Calculated properties

1. thermal ALD of RuAl on Al/Ru-terminated RuAl(110) from Ru(tmm)(CO)3, then AlH3(N(CH3)3), doses: 10 Pa for 2 s then 100 Pa for 10 s, with 5 s purges, tmm: trimethylenemethane: a mean-field microkinetic model on optB88-vdW//rev-vdW-DF2 (worse than guessing on published processes) (remark: this model missed its lab check; the model has no sink for the precursor's carbon, so any that stays limits growth; the cycles deposit an excess of the co-reactant's metal, with solid Al2O3 favoured; the co-reactant alone keeps depositing its own metal) net Al gain per ALD cycle at a substrate temperature of 100 °C 4.6e+06 atoms/nm², net Ru gain per ALD cycle at a substrate temperature of 100 °C 0.00 atoms/nm²